Q: What does hybrid DFT (HSE06) give for Si-doped wurtzite AlN with Si on 6.25% of cation sites and charge-compensating vacancies on 2.08% of cation sites (stress-free, one quasi-random Al44Si3N48 cell)?
A: The static permittivity perpendicular to c (at fixed strain) is 7.89 and the static permittivity along c (at fixed strain) is 9.31.

Q: What does DFT (PBEsol) give for the band of the N-H stretch of weakly hydrogen-bonded NH bonded to Hf and Si (one mode per cell) at the reacting site after the step N-H* + Hf(NEtMe)4 → N-Hf(NEtMe)3* + HNEtMe on β-Si3N4(0001) with NH2 and NH coverages of 6.0 and 6.0 nm⁻² (1.5 nm² cell) (remark: such values missed their lab check in r2SCAN+rVV10; the product may have lower forms)?
A: The harmonic wavenumber is 3402 cm-1.

Task: estimate the ωB97M-V/C-PCM//B3LYP-D4 result for the combined attack of HF and H3O⁺ on a Ge(OH)F2-OGe(OH)3 cluster representing GeO2 with Ge–O bond rupture in aqueous medium (3 further explicit waters, etchant at 1 mol/L, its parts already together, associative path) (remark: this method missed its lab check).
Answer: Gibbs energy of the reactant complex relative to the separated reactants (25 °C) 52.2 kJ/mol, Gibbs energy of the first intermediate relative to the separated reactants (adduct, 25 °C) 5.8 kJ/mol, Gibbs energy of the second transition state relative to the separated reactants (Ge-O forms, 25 °C) 29.7 kJ/mol, Gibbs energy of the second intermediate relative to the separated reactants (adduct, 25 °C) -2.8 kJ/mol, Gibbs energy of the third intermediate relative to the separated reactants (adduct, 25 °C) -9.3 kJ/mol and Gibbs energy of the fourth transition state relative to the separated reactants (Ge-O breaks and H transfer, 25 °C) 22.5 kJ/mol

Q: What does PBEsol ΔSCF on r2SCAN+rVV10 geometries give for a surface Zn atom (bonded to 4 O; 1.3 Å below the adsorbate-free surface's top heavy atom; one of 2 alike) beside reacted acetylacetone (enol) (split into C5H7O2 (on Zn) and H (on O)) on hydroxylated wurtzite ZnO(0001), with 5.6 bridging OH per nm² (coverage 0.92 per nm²) (remark: the slab has an unscreened polarization field; the slab's own field lowers the top's lines by roughly 0.2 eV against the substrate's; other products may be lower)?
A: The core-level Zn 2p3/2 binding-energy shift (relative to the substrate's own line) is 0.38 eV.

Q: What does ωB97X-D3(BJ) give for gaseous ClNO2⁺ (doublet, in loosely held pieces, cation of: nitryl chloride)?
A: The harmonic wavenumber (mode 1 of 6 in ascending order) is 98 cm-1, the harmonic wavenumber (mode 2 of 6 in ascending order) is 110 cm-1, the harmonic wavenumber (mode 3 of 6 in ascending order) is 618 cm-1, the harmonic wavenumber (mode 4 of 6 in ascending order) is 666 cm-1, the harmonic wavenumber (mode 5 of 6 in ascending order) is 1500 cm-1 and the harmonic wavenumber (mode 6 of 6 in ascending order) is 2504 cm-1.

Task: estimate the RPBE//rev-vdW-DF2 result for Ir(C2H5)(CO)3(ads) → Ir(C2H4)(CO)3(ads) + H(ads) on IrAl(110) with mixed Al/Ir termination (remark: this method puts whole depositions too far uphill).
Answer: reaction energy (each species adsorbed separately) -0.13 eV

Task: estimate the DFT (r2SCAN) result for a free-standing 2.22 nm thick (111) film of Ir in Fm-3m (10 atomic layers, 300 K, current along [10-1]) (remark: not checked against measurements).
Answer: ballistic conductance per width 51.9 G₀/nm, ballistic conductance per cross-sectional area 1.81 ×10¹⁵ S/m², ratio to the bulk's ballistic conductance per area 0.901 and ratio to the bulk's conductivity (at the same constant relaxation time) 0.736

Q: What does r2SCAN+rVV10//rev-vdW-DF2 give for adsorbed SiH3 on Mo(110) with preadsorbed N(CH3)2 at 2.7 per nm² (1.12 nm² cell) (remark: the same calculation in rev-vdW-DF2 missed its lab check on clean surfaces)?
A: The formation energy (against SiH4(g) and H2(g)) is -2.49 eV and the change in adsorption energy from the clean surface (positive if weaker) is -0.13 eV.

Task: estimate the r2SCAN ΔSCF on r2SCAN+rVV10 geometries result for a surface O atom (bonded to Ti, and to Mo of the adsorbate; 0.3 Å above the adsorbate-free surface's top heavy atom) beside reacted MoF6 (split into F5Mo (on O and Ti) and F (on Ti)) on clean anatase TiO2(101) surface (coverage 0.86 per nm²) (remark: its lab check passed, but had no case like this; other products may be lower).
Answer: initial-state part of the O 1s shift (relative to the substrate's own line) 1.38 eV

Q: What does DFT (r2SCAN) give for an O atom (neighbours Zn at 1.89 Å (which has 4 O), Ga at 1.97 Å (4 O), In at 2.37 Å (6 O), In at 2.37 Å (6 O); 1.89 Å from the defect) at an O vacancy (charge 0; the missing O was bonded to 1 In and 2 Ga; nearest metals Ga at 1.6 Å, Ga at 1.8 Å, In at 2.3 Å, Zn at 2.9 Å and Zn at 3.0 Å) in amorphous InGaZnO4 (remark: not checked against measurements; a learned potential made the glass; with the core hole its sign may differ)?
A: The initial-state O 1s binding-energy shift (relative to its element's mean in the defect-free film) is 0.12 eV and the initial-state O 1s binding-energy shift (relative to the same atom without the defect) is 0.85 eV.

Q: What does RPBE give for Mn migration by the vacancy mechanism in MnP-type NiSi in Pnma (path: the lowest for long-range travel, on Ni's site, paired with a vacancy of Ni) (remark: a rival form or path lies close; not checked against measurements)?
A: The lowest principal value of the saddle's elastic dipole less the ground state's orientation average (positive if it expands the crystal) is 0.5 eV, the middle principal value of the saddle's elastic dipole less the ground state's orientation average (positive if it expands the crystal) is 4.5 eV and the highest principal value of the saddle's elastic dipole less the ground state's orientation average (positive if it expands the crystal) is 6.6 eV.

Q: What does r2SCAN ΔSCF on r2SCAN+rVV10 geometries give for an S atom (bonded to 2 H, and to Ti of the surface) of intact adsorbed H2S on TiSi2(001) (Strukturbericht C54, clean surface) (coverage 0.64 per nm²) (remark: not checked against measurements; the thin slab distorts; the surface is metastable, as it has a lower form; at best metastable, as a reacted form is lower)?
A: The core-level S 2p3/2 binding-energy shift (relative to S bonded to 2 H in gaseous H2S, after adding the adsorbate-free surface's work function) is -2.10 eV, the initial-state part of the S 2p3/2 shift (relative to S bonded to 2 H in gaseous H2S, after adding the adsorbate-free surface's work function) is 1.28 eV and the final-state (screening) part of the S 2p3/2 shift (relative to S bonded to 2 H in gaseous H2S, after adding the adsorbate-free surface's work function) is -3.38 eV.

Task: estimate the LC-ωPBE-D3(BJ)/SMD//B3LYP-D4 result for Si-Si bond cleavage in SiH2(SiH3)-SiH3 (a cluster model of silicon) by HF in aqueous solution (no further explicit waters, etchant at 1 mol/L, direct path with no adduct) (remark: this method missed its lab check).
Answer: Gibbs energy barrier at 25 °C (largest rise from the reactants or any minimum reached first) 191.7 kJ/mol and log10 of the Eyring rate per bond in s⁻¹ (25 °C, 1 mol/L of etchant) -20.8

Q: What does r2SCAN+rVV10 give for monoclinic (P21/c) HfO2 with Ni on 9.38% of the cation sites and compensating vacancies on 4.69% of the O sites (stress-free, one quasi-random Hf29Ni3O61 cell) (remark: an electronic state is unsure)?
A: The density is 9.619 g/cm³ and the effective polar phonon frequency is 344 cm-1.

Q: What does DFT-LDA give for polar orthorhombic Hf0.5Zr0.5O2 (space group 29) with cation-site La at 6.25% and compensating O vacancies on 1.56% of the O sublattice (clamped to the polar phase's (001) plane at 0% biaxial strain, in its own lowest orientation, one quasi-random Hf15Zr15La2O63 cell) (remark: not checked against measurements)?
A: The energy relative to the polar Pca21 film is 0.0 meV per formula unit.

Q: What does harmonic transition-state theory on RPBE//rev-vdW-DF2 give for H abstraction from adsorbed BH2OC(CH3)(CHC(CH3)(O)), giving BHOC(CH3)(CHC(CH3)(O))* + H*, on Ru(10-11) (remark: further bonds break past the saddle)?
A: The log10 of the forward rate constant in s⁻¹ (200 °C) is 13.0, the log10 of the forward rate constant in s⁻¹ (300 °C) is 13.1, the log10 of the forward rate constant in s⁻¹ (400 °C) is 13.1, the log10 of the backward rate constant in s⁻¹ (300 °C, per site at unit coverages) is 10.7 and the log10 of the reaction probability per collision from the gas (300 °C) is 0.0.